Simulation summary

formula & symmetry & functional & θ$_D$ from the mean sound velocity [K] \\
\hline
tetragonal AlGaSrTe$_4$ & P4/nbm & PBEsol & 189.0 \\